First-principles data

According to LDA, a (110)-oriented surface of aluminum arsenide (10.1 Å thin film) has a surface energy of 0.91 J/m2.
According to r²SCAN, a (100)-oriented surface of D022-TiGa₃ (7.6 Å thin film) (remark: doubtful: it includes the strain energy of another functional's geometry) has a surface energy of 1.66 J/m2.
According to PBE, the (110) surface of PdSi in P4/nmm (9.6 Å film) has a surface energy of 0.70 J/m2.
At the PBE level, a (11-20)-oriented surface of PtHg₂GaPb₂ in No. 166 (9.5 Å thin film) shows a surface energy of 0.41 J/m2.
At the LDA level, a (100)-oriented surface of CoNi₂Si₆ in No. 71 (3.8 Å thin film) shows a surface energy of 1.75 J/m2.
At the revPBE level, the (001) surface of orthorhombic NiGe in Pnma (11.5 Å film) (remark: doubtful: it includes the strain energy of another functional's geometry) shows a surface energy of 1.26 J/m2.
According to PET-OMAD-S (machine-learned potential), a (100)-oriented surface of Pb₄SnSe₅ in No. 139 (4.3 Å thin film) has a surface energy of 0.26 J/m2.
At the PBEsol level, the (11-20) surface of HfZrN2 in P-6m2 (6.3 Å film) (remark: doubtful: it includes the strain energy of another functional's geometry) shows a surface energy of 2.75 J/m2.
According to PBE, a (11-20)-oriented surface of InAlCTe in No. 160 (3.6 Å thin film) has a surface energy of 0.30 J/m2.
At the r²SCAN level, a (010)-oriented surface of Al₂InGa₂P₃As₂ in No. 8 (4.0 Å thin film) (remark: doubtful: it includes the strain energy of another functional's geometry) shows a surface energy of 0.64 J/m2.
At the PBEsol level, a (110)-oriented surface of Pb₅S₄Te in No. 87 (13.4 Å thin film) shows a surface energy of 0.35 J/m2.
According to PBEsol, a (110)-oriented surface of zinc-blende indium nitride (8.8 Å thin film) has a surface energy of 1.46 J/m2.
According to PET-OMat-S (machine-learned potential), the (010) surface of AlBNP in Cm (4.6 Å film) has a surface energy of 0.91 J/m2.
According to SevenNet-l3i5 (machine-learned potential), the (10-11) surface of ilmenite-type NaNbO3 in R-3 (17.9 Å film) has a surface energy of 0.62 J/m2.
According to PET-MAD-S 1.6 (machine-learned potential), a (110)-oriented surface of hafnium titanate in No. 141 (9.6 Å thin film) has a surface energy of 1.14 J/m2.
At the r2SCAN+rVV10 level, a (111)-oriented surface of AuCu3-type YIn₃ in No. 221 (5.3 Å thin film) (remark: doubtful: it includes the strain energy of another functional's geometry) shows a surface energy of 0.97 J/m2.